Computed values

formula; symmetry; system; theory; remark; result
Cu2KO4Rb; No. 38; -; DFT (PBEsol); -; "lattice constant a 5.427 Å; lattice constant b 4.676 Å; lattice constant c 11.60 Å; density 3.561 g/cm³; mean distance to the nearest neighbour 2.045 Å; shortest distance from Rb to its first shell of neighbours 2.727 Å"
Ag2CuSn; No. 31; -; DFT (PBEsol); -; longest distance from Cu to its first shell of neighbours 2.945 Å
Ga2Ge3Te6; No. 160; -; DFT-LDA; -; calculated band gap 0.00 eV
In2Ni3; No. 166; -; PET-OMat-S (machine-learned potential); -; lowest optical phonon at the zone centre (negative if imaginary) 79.38 cm⁻¹
SrPbTi2O6; P4/mmm; -0.5% biaxial strain in the (001) plane; r2SCAN meta-GGA; -; "lattice constant a 3.906 Å; lattice constant c 7.886 Å; density 6.716 g/cm³; mean distance to the nearest neighbour 2.117 Å; shortest distance from Pb to its first shell of neighbours 2.762 Å; longest distance from Pb to its first shell of neighbours 2.802 Å"
Mg3O8Zn5; No. 5; -; HSE06@PBE; -; calculated band gap 3.41 eV
Hf2Se6Ti; No. 148; uniaxial [11-20] strain of +2.4%, laterally clamped; PBE+D3(BJ); doubtful; density of states within about 0.2 eV of the Fermi level 0.117 states/eV per atom
Fe2CoPt5Ni2; P4mm; +0.5% biaxial strain in the (100) plane; DFT (PBE); -; magnetic moment 1.08 μB/atom